DFT results

## 4H-carborundum, Ga–C complex (Ga$_\text{Si}$–C$_\text{Si}$), 4H polytype, charge 0, spin 1/2, on the hexagonal site of Si and the quasi-cubic site of Si, about Cs symmetry, nucleus: C with 3 Si at 1.85 to 1.88 Å and 1 Ga at 1.98 Å, 3.28 Å from the atom with the most spin, mean of 2 alike
r²SCAN on HSE06 geometries results
spin density integrated over the atom's Voronoi cell: 0.065 electrons

## monoclinic zirconium oxide, Ga–F complex (Ga$_\text{Zr}$–F$_\text{O}$), charge +1, spin 1/2, on the O site with 3 Zr at a mean 2.09 Å, about C1 symmetry, nucleus: F with 2 Zr at 2.10 to 2.12 Å and 1 Ga at 2.40 Å, part of the defect, 2.78 Å from the atom with the most spin
r²SCAN on HSE06 geometries results
remark: a lower, rearranged state exists
spin density integrated over the atom's Voronoi cell: 0.000 electrons

## beta-Ga2O3 [C2/m], Ca on Ga's site next to Sn on Ga's site, charge +1, spin 1/2, on the Ga site with 6 O at a mean 2.00 Å and the Ga site with 6 O at a mean 2.00 Å, about C1 symmetry, nucleus: Sn with 6 O at 2.02 to 2.10 Å, part of the defect, 5.03 Å from the atom with the most spin
hybrid DFT (HSE06) results
spin density integrated over the atom's Voronoi cell: 0.000 electrons

## zincite (zinc(II) oxide), Li–Ag complex (Li$_\text{Zn}$–Ag$_\text{Zn}$), charge 0, spin 1, about Cs symmetry, nucleus: Zn with 4 O at 1.92 to 2.01 Å, 3.34 Å from the atom with the most spin, mean of 2 alike
PBEsol on HSE06 geometries results
spin density integrated over the atom's Voronoi cell: 0.011 electrons

## c-elemental silicon, Sb–S complex (Sb$_\text{Si}$–S$_\text{Si}$), charge 0, spin 1/2, about C3v symmetry, nucleus: Si with 1 S at 2.31 Å and 3 Si at 2.33 to 2.35 Å, with the most spin, mean of 3 alike
DD-PBE0 on HSE06 geometries results
remark: the cell is far too small for this state
spin density integrated over the atom's Voronoi cell: 0.084 electrons

## hafnium dioxide (HfO$_2$) [Pca2$_1$], O–Ti complex (O$_\text{i}$–Ti$_\text{Hf}$), charge -1, spin 1/2, about C1 symmetry, nucleus: Hf with 8 O at 2.05 to 2.39 Å, 4.37 Å from the atom with the most spin
PBEsol on HSE06 geometries results
remark: this charge is never the stable one; the electron may be partly the host's own
spin density integrated over the atom's Voronoi cell: 0.014 electrons

## cubic Y2O3 [Ia-3], vacancy of O next to a vacancy of Y, charge -2, spin 1/2, on the Y site with 6 O at a mean 2.28 Å, about C1 symmetry, nucleus: Y with 5 O at 2.20 to 2.35 Å, with the most spin
PBEsol on HSE06 geometries results
spin density integrated over the atom's Voronoi cell: 0.271 electrons

## zinc-blende GaAs [F-43m], As on Ga's site next to a vacancy of Ga, charge 0, spin 1/2, about C1 symmetry, nucleus: As with 3 Ga at 2.42 to 2.45 Å, 3.66 Å from the atom with the most spin
PBEsol on HSE06 geometries results
remark: probably depends on the cell's size
spin density integrated over the atom's Voronoi cell: 0.035 electrons

## cubic diamond (carbon), substitutional Li atom (Li$_\text{C}$), charge -1, spin 1, about Cs symmetry, nucleus: C with 3 C at 1.47 to 1.49 Å and 1 Li at 1.68 Å, 2.85 Å from the atom with the most spin
r²SCAN on HSE06 geometries results
spin density integrated over the atom's Voronoi cell: 0.141 electrons

## α-aluminium oxide, La–C complex (La$_\text{Al}$–C$_\text{O}$), charge +1, spin 1/2, about C1 symmetry, nucleus: Al with 6 O at 1.83 to 2.03 Å, 2.53 Å from the atom with the most spin
PBEsol on HSE06 geometries results
remark: this charge is never the stable one
spin density integrated over the atom's Voronoi cell: 0.006 electrons

## hafnium orthosilicate (HfSiO$_4$) [I4$_1$/amd], La-for-Hf substitution (La$_\text{Hf}$), charge +1, spin 1, about C1 symmetry, nucleus: O with 1 Si at 1.66 Å and 2 Hf at 2.19 to 2.29 Å, 2.25 Å from the atom with the most spin
r²SCAN on HSE06 geometries results
remark: the defect's images may have set the spin's place
spin density integrated over the atom's Voronoi cell: 0.332 electrons

## hexagonal La2O3 [P-3m1], Zr on La's site, charge 0, spin 1/2, about Cs symmetry, nucleus: La with 7 O at 2.36 to 2.69 Å, 4.02 Å from the atom with the most spin, mean of 2 alike
r²SCAN on HSE06 geometries results
remark: this charge is never the stable one
spin density integrated over the atom's Voronoi cell: 0.007 electrons

## zircon (ZrSiO$_4$), H–vacancy complex (H$_\text{i}$–Va$_\text{O}$), charge 0, spin 1/2, about Cs symmetry, nucleus: Zr with 7 O at 2.14 to 2.29 Å, with the most spin
PBEsol on HSE06 geometries results
remark: this charge is never the stable one
spin density integrated over the atom's Voronoi cell: 0.380 electrons

## diamond-cubic germanium, Zn at an interstitial site (Zn$_\text{i}$), at the measured lattice, charge +1, spin 1/2, about Td symmetry, nucleus: Ge with 4 Ge at 2.44 to 2.45 Å, 8.5 Å from the atom with the most spin, mean of 12 alike
DD-PBE0 on HSE06 geometries results
remark: probably depends on the cell's size
spin density integrated over the atom's Voronoi cell: 0.004 electrons

## zincblende Si$_{0.5}$Ge$_{0.5}$, Zn-for-Si substitution (Zn$_\text{Si}$), an ordered alloy, charge 0, spin 1, about C3v symmetry, nucleus: Si with 4 Ge at 2.37 to 2.41 Å, 2.37 Å from the atom with the most spin, mean of 3 alike
DD-PBE0 on HSE06 geometries results
remark: probably depends on the cell's size
spin density integrated over the atom's Voronoi cell: 0.013 electrons

## ordered Hf$_{0.5}$Zr$_{0.5}$O$_2$ [Pc], Au-for-Hf substitution (Au$_\text{Hf}$), polar orthorhombic phase, Hf and Zr in alternate (001) planes, charge 0, spin 1/2, about C1 symmetry, nucleus: Au with 5 O at 2.00 to 2.20 Å, part of the defect, 2.2 Å from the atom with the most spin
hybrid DFT (HSE06) results
spin density integrated over the atom's Voronoi cell: 0.335 electrons
integrated s spin density inside the atomic PAW sphere: 0.008 electrons
l = 1 component of the spin population in the atom's PAW sphere: 0.005 electrons
d-orbital spin population in the atom's PAW sphere: 0.303 electrons

## beta-trisilicon tetranitride, Al–Al complex (Al$_\text{Si}$–Al$_\text{Si}$), charge -1, spin 1/2, about Cs symmetry, nucleus: Si with 4 N at 1.69 to 1.75 Å, 3.43 Å from the atom with the most spin, mean of 4 alike
r²SCAN on HSE06 geometries results
spin density integrated over the atom's Voronoi cell: 0.000 electrons

## cubic indium(III) phosphide [F$\bar{4}$3m], H–N complex (H$_\text{i}$–N$_\text{P}$), charge 0, spin 1/2, about C3v symmetry, nucleus: P with 4 In at 2.56 to 2.59 Å, 4.92 Å from the atom with the most spin, mean of 6 alike
DD-PBE0 on HSE06 geometries results
spin density integrated over the atom's Voronoi cell: 0.007 electrons

## zincblende gallium(III) phosphide [F$\bar{4}$3m], Hf-for-Ga substitution (Hf$_\text{Ga}$), charge 0, spin 1/2, about D2 symmetry, nucleus: Ga with 4 P at 2.35 to 2.36 Å, 7.74 Å from the atom with the most spin, mean of 4 alike
DD-PBE0 on HSE06 geometries results
spin density integrated over the atom's Voronoi cell: 0.003 electrons